{"compound": "corundum (Al2O3)", "system": "Zn–F defect pair (Zn_Al–F_O), minimum-energy configuration at every charge state", "method": "HSE", "remark": "the supercell may bias an open shell's anisotropy; it may have changed its form; not checked against measurements", "(+1/0) charge transition level above the VBM at -2% biaxial strain in the (001) plane [eV]": 0.531}
{"compound": "hafnon (HfSiO4)", "system": "Si–F defect pair (Si_Hf–F_O), minimum-energy configuration at every charge state", "method": "HSE", "remark": "the supercell may bias an open shell's anisotropy; it may have changed its form; not checked against measurements", "(0/-1) charge transition level above the VBM at -2% biaxial strain in the (001) plane [eV]": 5.479}